Simulation summary

| crystal | case | method | spin multiplicity of the ground state |
|---|---|---|---|
| gaseous Ti(OEt)2⁻ | anion of: diethoxotitanium | ωB97M-V//ωB97X-D3(BJ) | 2 |
| gaseous N2H⁻ | in loosely held pieces, anion of: diazenyl radical | ωB97M-V//ωB97X-D3(BJ) | 1 |